DFT results

* Mn2WSi (space group Ama2): RPA@PBEsol (remark: doubtful: it includes the strain energy of another functional's geometry) enthalpy of mixing ΔH_mix from the Pm-3n end members Mn3Si and W3Si 46.23 meV/atom